1. PbAuAsO$_4$ (P2/c): DFT-r2SCAN m$_e$* at 8° from [10$\bar{1}$] 0.57 mₑ, effective electron mass in the b direction 0.79 mₑ, m$_e$* at 19° from [101] 1.1 mₑ
2. MnSbF4 (I41/amd): r²SCAN+U ΔE$_f$ -2.21 eV atom⁻¹
3. CsLiMg$_2$Cl$_6$ (C2/c): r²SCAN+rVV10 computed direct gap E$_g$^dir 5.51 eV
4. Zr$_2$Nb$_3$Ge$_4$ (P2$_1$/c): DFT-r2SCAN ΔE$_f$ -0.78 eV atom⁻¹
5. trigonal praseodymium aluminum silicide PrAl2Si2 (P-3m1, no. 164): DFT-r2SCAN ε$_1$ at 633 nm 8.6, ε$_2$ at 633 nm 14
6. MoPt$_6$Au (P4/mmm): DFT-r2SCAN bare plasma frequency ω$_{pl}$ 4.06 eV, square root of the mean-square Fermi velocity 3.40 ×10⁵ m/s, ρλ 11.5 ×10⁻¹⁶ Ω m², minimum plasma frequency 2.37 eV, largest principal plasma frequency 4.68 eV, ρ × λ (best axis) 8.75 ×10⁻¹⁶ Ω m²
7. TaMn$_2$Pt$_3$ (P4/mmm): DFT-r2SCAN atomic volume 15.2 Å³/atom
8. SrLaTe$_2$ (P$\bar{3}$m1): r²SCAN+rVV10 atomic volume 35.2 Å³/atom
9. Ti$_5$NbIn$_4$ (P4/mmm): DFT-r2SCAN Curie temp. 638 K, T$_{MF}$ 851 K, T$_{CW}$ 211 K, total magnon bandwidth W$_{mag}$ 580 meV
10. Sr$_3$Ga$_3$SbSi$_2$O$_{14}$ (P321): r²SCAN shifted to the HSE06 gap refractive index perpendicular to the c axis at 589 nm 1.74, refractive index along the c axis at 589 nm 1.76
11. rhombohedral lithium cobalt manganese chloride Li2CoMnCl6 (R3, no. 146): r²SCAN+U ΔE$_f$ -1.61 eV atom⁻¹
12. HfZrO$_4$ (HZO) (P4/nbm): r²SCAN shifted to the HSE06 gap refractive index perpendicular to the c axis at 589 nm 2.17, refractive index along the c axis at 589 nm 2.21